With ωB97M-V/SMD//B3LYP-D4, we obtain for aqueous Si–O hydrolysis (cluster: Si(OSiH3)2(OH)-OSiH3, model for: SiO2, reagent: H2O, assisting species: HF) (3 additional explicit H₂O, etchant at 1 mol L⁻¹, associative reaction path) (remark: this method missed its lab check; the change with temperature is unreliable) an overall free-energy barrier ΔG‡ (80 °C, largest climb from the reactants or any earlier minimum) of 100.0 kJ/mol and a log10 k (Eyring, per bond, k in s⁻¹, 80 °C, 1 M etchant) of -1.9.

With ωB97M-V/SMD//B3LYP-D4, we obtain for the aqueous oxidation of the Si-Si bond of SiH2(OH)-SiH2PH2 (a cluster model of phosphorus-doped silicon) by H2O2 (stepwise oxidation mechanism, 3 additional explicit waters, etchant concentration 1 mol/L) (remark: this method missed its lab check; the change with temperature is unreliable) an overall free-energy barrier ΔG‡ (80 °C, largest climb from the reactants or any earlier minimum) of 102.4 kJ/mol and a log10 k (Eyring, per bond, k in s⁻¹, 80 °C, 1 M etchant) of -2.3.

Calculations on the aqueous silicon oxynitride etch step in which water breaks the Si-O bond of the model cluster Si(NH2)(OH)2-OSiH3 with the help of H3PO4 (3 additional explicit H₂O, etchant at 1 mol L⁻¹, associative reaction path) with ωB97M-V/SMD//B3LYP-D4 (remark: this method missed its lab check; the change with temperature is unreliable; probably overstates the barrier, as another protonated group would leave first) yield a maximum Gibbs energy rise from the reactants or any on- or off-path minimum to a later transition state at 80 °C of 55.5 kJ/mol, a log10 k (Eyring, per bond, k in s⁻¹, 80 °C, 1 M etchant) of 4.7, a maximum Gibbs energy rise from the reactants or any on- or off-path minimum to a later transition state at 160 °C of 69.6 kJ/mol and a log10 k (Eyring, per bond, k in s⁻¹, 160 °C, 1 M etchant) of 4.6.

With ωB97M-V/SMD//B3LYP-D4, we obtain for the Si(OH)3-N(SiH3)2 + NH4⁺/HF2⁻ reaction in water (Si–N cleavage, silicon nitride cluster model) (associative route in 1 M pre-associated etchant with 3 extra explicit solvent waters) (remark: this method missed its lab check; the change with temperature is unreliable; ωB97M-V's Si-N barriers are far below those from measured etch rates) an overall free-energy barrier ΔG‡ (80 °C, largest climb from the reactants or any earlier minimum) of 73.6 kJ/mol and a log10 of the per-bond transition state theory rate in s⁻¹ at 80 °C with 1 M preformed etchant complex of 2.0.